Computed values

We ran ωB97X-D3(BJ) on the prereaction complex for gas-phase formation of Ti(CH₃O)₄ and HCl from Ti(CH₃O)₃Cl and CH₃OH by protonolysis (spin multiplicity 1) and found that its length of the Ti–Cl bond that is cleaved in the reaction is 2.31 Å, its Mayer bond order (MBO) of the Ti–Cl bond cleaved during the reaction is 0.86, its length of the H–O bond that is cleaved in the reaction is 0.97 Å, its Mayer bond order (MBO) of the H–O bond cleaved during the reaction is 0.94, its Ti–O separation for the bond created by the reaction is 2.23 Å and its titanium-oxygen bond order from Mayer analysis for the bond that the reaction forms is 0.33.